DFT results

At the r2SCAN+rVV10 on rev-vdW-DF2 geometries level, an ordered monolayer of the phosphonic acid C6H6F9O3P (R-PO(OH)2 → RPO3H* + H*, R = 1H,1H,2H,2H-perfluorohexyl, H* on a surface anion) on clean rutile SnO$_{2}$ (110) surface (surface density 1.86 molecules per nm², 2 in each cell) (remark: this kind of calculation missed its lab check; sensitive to the slab's thickness; such changes were mostly too negative; protons moved, so the layer isn't quite the equation's product) shows a change in work function after coating, taken as the vacuum-level step with band bending neglected of -0.08 eV.